Within HSE06 at r2SCAN's lattice, Be on Ga's site in zinc-blende GaP [F-43m] (charge -1, Td symmetry) is found to have an average distance between the defect Be and its 4 neighbouring P atoms in a supercell of 64 lattice sites sampled at a single k-point of 2.211 angstrom.